Calculated properties

With r²SCAN, we obtain for Na4AuI2Cl (space group P2/m, No. 10) a CBM effective mass of 0.38 m_e.
With r²SCAN+rVV10, we obtain for Nb2PtAl3 (space group Cmmm, No. 65) (+2% biaxial strain in the (001) plane, other dimensions held) a theoretical energy gap of 0.00 eV.
With PBEsol, we obtain for Mg3Cd3Se5Te (space group P3m1, No. 156) (-2.4% uniaxial strain along [0001], other dimensions held) (remark: without LO-TO splitting) a maximum zone-center phonon frequency (no LO-TO splitting) of 308 cm⁻¹.
Calculations on TiIrPtAu (space group Pmmm, No. 47) with optB88-vdW yield a cell volume per atom of 15.6 A^3/atom.
Calculations on MgWRh2 (space group P4/mmm) (+4.5% biaxial strain in the (100) plane, other dimensions held) with r²SCAN (remark: without LO-TO splitting) yield a maximum zone-center phonon frequency (no LO-TO splitting) of 214 cm⁻¹.
With r²SCAN+D4, we obtain for AlGa2PAs2 (space group I-4m2, No. 119) a static εr of 11.5.
Calculations on BaZnGe (space group P63/mmc) (on the lattice of CaZnGe) with r²SCAN (remark: without LO-TO splitting) yield a maximum zone-center phonon frequency (no LO-TO splitting) of 251 cm⁻¹.
With HSE06, we obtain for ordered In0.25Al0.75P0.5Sb0.5 (space group R3m, No. 160) (+1.5% biaxial strain in the (0001) plane) a lattice constant a of 4.256 angstrom, a c-axis lattice parameter of 40.71 angstrom, a mass density of 3.911 g/cm^3, a mean nearest-neighbour distance of 2.494 angstrom, a shortest Al–neighbor distance in the first coordination shell of 2.359 angstrom and a longest Al bond length in the first coordination shell of 2.658 angstrom.
With LMBJ, we obtain for ordered Hg0.125Cd0.125Zn0.75Se (space group P-42m, No. 111) a theoretical lowest direct band-gap energy E_dir of 2.146 eV.
With r²SCAN, we obtain for TiMo2Pt (space group F-43m, No. 216) a DOS near EF (about ±0.2 eV) of 1.373 states/eV per atom, a mean magnitude of the group velocity on the Fermi surface of 2.542 10⁵ m/s, a Drude plasma energy ħω_p averaged over directions of 4.692 eV and a (ρλ)_avg over directions of 6.999 10⁻¹⁶ Ω m².
With PBEsol, we obtain for Pb2Zn2SeSTe2 (space group Pm) a lowest optical phonon frequency at Γ (imaginary shown as negative) of 31.79 cm⁻¹.
Calculations on TiW (space group Amm2) with PBEsol yield a theoretical energy gap of 0.00 eV.